Calculated properties

| Formula | Symmetry | Theory | Formation energy [eV per atom] | lab value |
|---|---|---|---|---|
| 1T-HfSe2 | P-3m1 | r2SCAN+rVV10 | -1.54 | - |
| Zr₄ON | P3̄m1 | r²SCAN | -1.63 | - |
| In2ZrSe3 | P21/m | r2SCAN+rVV10 | -0.96 | - |
| BaTi₂As₂O | P4/mmm | r²SCAN | -1.82 | - |
| Y₄ThN₅ | C2/m | r²SCAN | -1.92 | - |
| CaCu₃Fe₂Sb₂O₁₂ | Pn3̄ | r2SCAN+U+rVV10 | -1.64 | - |
| wurtzite-stannite Cu₂HgSiS₄ | - | r2SCANh | -0.54 | - |
| Cu2BeSiTe4 | I-42m | r2SCAN+rVV10 | -0.17 | - |
| MgGe₂O₅ | Pbam | HSE06 | -1.96 | - |
| Y₄Ti₃SnO₁₄ | R3̄m | r²SCAN | -3.44 | - |
| Ti₃Nb₂B₆ | Cmmm | r²SCAN | -0.94 | - |
| AlB2-type TaB2 | P6/mmm | optB86b-vdW | -0.66 | formation enthalpy = -209.2 kJ/mol, or -0.72274 eV/atom (298 K) |
| Li2SrSiS4 | I-42m | r2SCAN+rVV10 | -1.59 | - |
| MoCr5 | Cmmm | r²SCAN | 0.08 | - |
| LiPmTe₂ | P3m1 | HSE06 | -1.52 | - |
| Ca2SiSe4 | Pnma | r²SCAN | -1.55 | - |